DFT results

TaAlSi (P3212), (0001) surface, 6.7 Å film
functional: r2SCAN meta-GGA
surface energy: 2.14 J/m2

RbCdInCl6 (P312), neutral H interstitial, 27-atom cell, from the pure elements
functional: DFT (PBEsol)
formation energy: 1.64 eV

PtTaTe₅ (No. 11), Vac_{Te}[0] (2-fold site), 28-site supercell
functional: r2SCAN+D3(BJ)
mean outward shift of the defect site's first shell of neighbours: 0.178 Å
largest shift of a host atom: 0.190 Å

Ti2Ir3Sn2 (R3m), (11-20) surface, 11.0 Å film
functional: r2SCAN+SOC
density of states within about 0.2 eV of the Fermi level: 0.351 states/eV per atom

Ti₅Se₄ (No. 87), Ir_{Ti} (12-fold site), 1/15 substitution
functional: DFT (PBEsol)
density of states within about 0.4 eV of the Fermi level: 0.735 states/eV per atom

ordered MoSe₁.₈Te₀.₂ (No. 8), atomically thin sheet, 2-layer stack
functional: DFT-LDA
remark: doubtful
ionization potential: 5.51 eV

Hf3Ru2Ir (P4/mmm), neutral Hf vacancy (next to 8 Ru), 24-atom cell, from the pure elements
functional: r2SCAN meta-GGA
formation energy: 3.28 eV

MoTiSi (No. 62), Mo_{Ti}[0], 24-atom supercell, referenced to the pure elements
functional: r2SCAN meta-GGA
formation energy: 1.37 eV

K2MnHgCl6 (P-1), (110) surface, 14.4 Å film
functional: GAM
remark: not the ground state
ionization potential: 6.63 eV

Co3PdFe (Cmcm)
functional: HSE06 hybrid DFT
remark: doubtful: it includes the strain energy of another functional's geometry
formation energy: -0.06 eV/atom

(112̄0)-oriented MoCrCN surface (No. 164), 6.9 Å thick layer
functional: DFT (PBEsol)
magnetic moment: 0.13 μB/atom

Ru₂Ba₂AsPF₂ (No. 74)
functional: r2SCAN meta-GGA
energy of mixing from BaRuPF and BaRuAsF in the P4/nmm structure: -1.352 meV/atom

Sc₅SbTe₅ (No. 2), Vac_{Te}[0] (site 2 of 3), 33-atom supercell, referenced to the pure elements
functional: DFT (PBEsol)
formation energy: 3.51 eV

(110)-oriented SnInAg surface (No. 216), 7.0 Å thick layer
functional: r2SCAN meta-GGA
work function: 4.28 eV

BaIrRhP2 (I-4m2)
functional: r2SCAN-L
density of states within about 0.4 eV of the Fermi level: 0.581 states/eV per atom

Mn₂B (No. 140), S_{B}, 1/8 substitution
functional: MS2
substitution energy: 1.94 eV

SnPb7S2Se4Te2 (I4/mmm)
functional: HSE06 hybrid DFT
hole mass (harmonic mean over directions): 0.114 m_e

Ta3CN2 (P-6m2), Si substituting for C, 1 in 8
functional: HSE06 hybrid DFT
substitution energy: 3.85 eV

elpasolite-type FeLiK₂F₆ (No. 225), Cl_{F}, 1/24 substitution
functional: DFT (PBEsol)
net spin moment of the cell: 20 μB
largest spin moment on one atom: 4.027 μB

AgBS₂, thin film exposing the (001) face, with a thickness of about 9 Å, orientation given in the ordered crystal's own axes
functional: DFT (PBEsol)
electron affinity: 4.26 eV

Hf₃SiO₈ (No. 215), Bi_{Si}, 1/4 substitution
functional: HLE17
net spin moment of the cell: 0.998 μB
largest spin moment on one atom: 0.196 μB

(010)-oriented ordered PbS₀.₂Te₀.₈ surface (No. 12), 6.7 Å thick layer
functional: r2SCAN meta-GGA
surface energy: 0.48 J/m2

(110)-oriented AlIn₂As₃ surface (No. 20), 16.9 Å thick layer
functional: r2SCAN meta-GGA
ionization potential: 4.88 eV

(100)-oriented AgTi₃ surface (No. 129), 5.7 Å thick layer
functional: DFT (PBEsol)
remark: doubtful: the cells may differ in a second way, such as a distortion that only some of them made, so their differences needn't come from the stated change
surface energy: 1.89 J/m2

purple plague (Al₂Au), Na_{Al}, x_Na = 12.5%
functional: r2SCAN meta-GGA
density of states within about 0.4 eV of the Fermi level: 0.321 states/eV per atom

PdRbF₆, thin film exposing the (112̄0) face, with a thickness of about 8 Å, orientation given in the ordered crystal's own axes
functional: DFT (PBEsol)
lattice constant a: 5.109 Å
lattice constant b: 6.713 Å
mean distance to the nearest neighbour: 2.004 Å
height between the outermost atoms: 6.555 Å

Ba2N6BrCl (Pm)
functional: r2SCAN meta-GGA
median energy of the optical transitions: 8.203 eV
energy of mixing from BaN3Cl and BaN3Br in the P21/m structure: 3.991 meV/atom

TiHf₂Se₂Te₄, atomically thin sheet
functional: v2-sregTM
remark: doubtful
density of states within about 0.4 eV of the Fermi level: 0.261 states/eV per atom

tau-MnAl (P4/mmm)
functional: r2SCAN meta-GGA
lattice constant a: 2.714 Å
lattice constant c: 3.653 Å
density: 5.055 g/cm³
mean distance to the nearest neighbour: 2.649 Å
mean distance from Al to its 12 nearest neighbours: 2.671 Å
expt.: a = 2.77, c = 3.54 Å (τ, tetragonally distorted CsCl type); MnAl (τ (L1_0), P4/mmm): density 5.2 g/cm³

PbHgO₃ (No. 148)
functional: DFT (PBEsol)
bulk modulus: 105 GPa

TaZr₂Hf₂S₁₀ (No. 164), Vac_{Zr}[0], 45-site supercell
functional: MS1
density of states within about 0.4 eV of the Fermi level: 0.359 states/eV per atom

ordered NbW₂.₅Mo₂.₅ (No. 12), Vac_{Nb}[0], 36-atom supercell, referenced to the pure elements
functional: PET-MAD-S 1.6 (machine-learned potential)
formation energy: 3.43 eV